Simulation summary

We ran r²SCAN+rVV10 on an MFM capacitor at V = 0 (film: Pca21 ZrO2 (111), both electrodes: Ru (0001)) (6 cation planes thick, hcp Ru strained to fit the film, abrupt single-domain model, polarization counted from cubic fluorite, with 1/2 O added for each outermost cation at its top interface, polarized away from the top interface, at the interface that the polarization points away from) (remark: not checked against measurements) and found that its 2D density of O(film)···Ru(electrode) close contacts is 21.9 per nm², its shortest O(film)–Ru(electrode) distance is 2.00 Å, its average O(film)–Ru(electrode) contact distance is 2.14 Å, its 2D density of Zr(film)···Ru(electrode) close contacts is 24.1 per nm², its shortest Zr(film)–Ru(electrode) distance is 3.14 Å and its average Zr(film)–Ru(electrode) contact distance is 3.57 Å.